Calculated properties

- indium gallium zinc oxide (No. 160), tungsten-on-zinc substitution (WZn), ordered model, charge +4, no free-carrier scattering, averaged over directions: PBEsol (partly with r2SCAN force constants) + T-matrix and Boltzmann transport (remark: the same calculation in r2SCAN missed its lab check on dopants that give free carriers; the defect's scattering is probably a little low; the real, disordered material conducts heat much less well) threshold defect concentration (10% decrease in lattice thermal conductivity κ_lat, 300 K) 1.1e+19 per cm³, threshold defect concentration (50% decrease in lattice thermal conductivity κ_lat, 300 K) 2.4e+20 per cm³
- rock-salt magnesium oxide, interstitial zinc atom (Zn_i), neutral: r2SCAN + T-matrix and Boltzmann transport (remark: this method missed its lab check) threshold defect concentration (10% decrease in lattice thermal conductivity κ_lat, 300 K) 9e+18 per cm³, threshold defect concentration (50% decrease in lattice thermal conductivity κ_lat, 300 K) 1.3e+20 per cm³